Calculated properties

crystal & space group & case & theory & result \\
\hline
ST12 Ge & - & (001) biaxial strain, ε = +1.5% & SevenNet-0 (machine-learned potential) & strain energy per atom 1.443 meV atom⁻¹; half-trace of the in-plane stress tensor (compression negative) 0.697 GPa \\
LiCdInSe3 & Cm & +1.2% biaxial strain in the (001) plane & DFT-LDA & strain energy per atom 1.172 meV atom⁻¹; half-trace of the in-plane stress tensor (compression negative) 0.636 GPa \\
CsCaP & P-62m & - & HSE06 hybrid DFT & calculated energy gap 0.20 eV \\
ZrTiC & P-62m & - & HSE12+SOC & DOS within ~0.2 eV of E$_F$ 0.286 states/eV per atom \\